Computed values

Compound; Symmetry; Functional; Remark; Result
TaV2MoP4; Pmm2, orthorhombic; DFT (r2SCAN); -; "ρ 7.348 g cm⁻³; average nearest-neighbour interatomic distance 2.426 Å; unit-cell parameter a 3.187 Å; cell parameter along the b axis 3.214 Å; unit-cell parameter c 11.09 Å; average nearest-neighbor distance at the 6-coordinate V site 2.410 Å"
CsNa2RhCl6; R-3, rhombohedral; DFT-PBEsol; doubtful; electron effective mass 2.90 mₑ